Computed values

[r²SCAN] GaAlAsSb [R3m], (11-20) surface, 10.6 Å thick (remark: doubtful: it includes the strain energy of another functional's geometry): γ_surf = 0.64 J/m²
[r²SCAN] ZnTe, (10-10) film, about 7 Å thick, with Se for the outermost Te: ionization potential = 5.93 eV
[r²SCAN] NaLi3S2 [Fd-3m], neutral O interstitial, 24-atom cell: total spin magnetic moment of the cell = 2 Bohr magnetons, maximum atom-resolved spin moment = 0.378 Bohr magnetons
[PBEsol] TiGe3O8 [P3m1]: computed band gap = 3.21 eV
[r²SCAN] Ge3C [R3m], (11-20) surface, 3.6 Å thick: electron affinity = 4.19 eV
[r²SCAN] ordered AlP0.5As0.5 [P3m1], (11-20) surface, 9.8 Å thick: electron affinity = 3.81 eV
[LDA] Ru2PtNi [Cm], (010) surface, 8.0 Å film: work function = 5.06 eV
[r²SCAN] rock-salt HfC [Fm-3m], (001) surface, 20.9 Å film (remark: doubtful: it includes the strain energy of another functional's geometry): γ_surf = 1.87 J/m²; vs experiment: HfC (phase not stated): mean surface energy 1.825 J/m² (1773 K, multiphase equilibrium)